Simulation summary

DFT (PBEsol) gives Sn3Ge3Se3Te2S (No. 38) (remark: doubtful: the cell and its end members may not have kept one structure) a ΔE_mix vs. Amm2 SnGeSeTe and Amm2 SnGeSeS of 11.57 meV per atom.